Simulation summary

[r2SCAN, against HSE06's band edges] β′-MoO₃, As replacing Mo (AsMo): defect's donor level, below the conduction-band bottom = 1.33 eV, defect's acceptor level, above the valence-band top = 1.50 eV, defect's deepest level, from the nearer band edge = 1.33 eV
[r2SCAN+rVV10, against HSE06's band edges] Al3 In1 Sb4 in P4̄3m, Ti replacing In (TiIn): defect's donor level, below the conduction-band bottom = 1.14 eV, defect's acceptor level, above the valence-band top = 0.95 eV, defect's deepest level, from the nearer band edge = 0.56 eV
[r2SCAN, against HSE06's band edges] Mo1 O6 Sr3 in R3̄, N replacing O (NO): defect's donor level, below the conduction-band bottom = 1.89 eV, depth of N's deepest level = 1.89 eV, defect's acceptor level, above the valence-band top = 2.03 eV
[r2SCAN, against HSE06's band edges] orthorhombic YF₃, interstitial Li atom (Liᵢ): defect's donor level, below the conduction-band bottom = 1.20 eV, defect's deepest level, from the nearer band edge = 1.20 eV, defect's acceptor level, above the valence-band top = 9.44 eV
[r2SCAN+rVV10, against HSE06's band edges] Sn3O4 in P21/c, As on Sn's site: defect's donor level, below the conduction-band bottom = 0.14 eV, defect's acceptor level, above the valence-band top = 2.34 eV, defect's deepest level, from the nearer band edge = 0.14 eV
[r2SCAN, against HSE06's band edges] Ga3 In1 O6 in P1̄, interstitial S atom (Sᵢ): defect's donor level, below the conduction-band bottom = 1.66 eV, defect's acceptor level, above the valence-band top = 3.69 eV, defect's deepest level, from the nearer band edge = 1.66 eV
[r2SCAN, against HSE06's band edges] Al2 O7 Si2 in C2/c, interstitial H atom (Hᵢ): defect's donor level, below the conduction-band bottom = 2.19 eV, defect's deepest level, from the nearer band edge = 2.19 eV, defect's acceptor level, above the valence-band top = 5.00 eV, formation energy of interstitial H⁺ at the valence-band top, from H2 gas = -2.23 eV
[a hydrogen-like model (on r2SCAN's band mass)] Ga7 N8 Sc1 in Cm, interstitial Mg atom (Mgᵢ) (remark: a hydrogen-like estimate): defect's donor level, below the conduction-band bottom = 0.03 eV, defect's deepest level, from the nearer band edge = 0.11 eV
[r2SCAN, against HSE06's band edges] CaAl2O4 in P21/c, Be on Al's site: defect's donor level, below the conduction-band bottom = 5.24 eV, peak of the defect's emission = 3.14 eV, defect's classical barrier to capture = 1.67 eV
[r2SCAN, against HSE06's band edges] Al3 N4 Sc1 in Cm, Cu replacing Al (CuAl): defect's donor level, below the conduction-band bottom = 4.11 eV, defect's acceptor level, above the valence-band top = 1.97 eV, defect's deepest level, from the nearer band edge = 1.97 eV, peak of the defect's emission = 2.62 eV, defect's classical barrier to capture = 3.91 eV
[r2SCAN, against HSE06's band edges] Bi2Mg4O9 in P-3c1, In on Bi's site: defect's donor level, below the conduction-band bottom = 1.85 eV, defect's acceptor level, above the valence-band top = 1.50 eV, defect's deepest level, from the nearer band edge = 1.34 eV
[a hydrogen-like model (on r2SCAN+rVV10's band mass)] Hg2 Mg1 Te3 in Cc, interstitial Ag atom (Agᵢ) (remark: a hydrogen-like estimate): defect's donor level, below the conduction-band bottom = 0.01 eV, defect's deepest level, from the nearer band edge = 0.01 eV
[a hydrogen-like model (on r2SCAN's band mass)] Mg1 N3 Ta2 in P6₃/mcm, interstitial H atom (Hᵢ) (remark: a hydrogen-like estimate): defect's donor level, below the conduction-band bottom = 0.00 eV, defect's deepest level, from the nearer band edge = 0.00 eV
[r2SCAN, against HSE06's band edges] Cu2 Ge1 O3 in Cc, Cr replacing Ge (CrGe): defect's donor level, below the conduction-band bottom = 1.20 eV, defect's deepest level, from the nearer band edge = 0.35 eV, peak of the defect's emission = 0.63 eV, defect's classical barrier to capture = 0.47 eV
[r2SCAN, against HSE06's band edges] As1 Mg2 N3 in Cmc2₁, interstitial Zn atom (Znᵢ): defect's donor level, below the conduction-band bottom = 1.09 eV, defect's deepest level, from the nearer band edge = 1.11 eV
[r2SCAN, against HSE06's band edges] O3 Sc2 in R3̄c, interstitial Cl atom (Clᵢ): defect's donor level, below the conduction-band bottom = 4.21 eV, defect's acceptor level, above the valence-band top = 2.20 eV, defect's deepest level, from the nearer band edge = 2.20 eV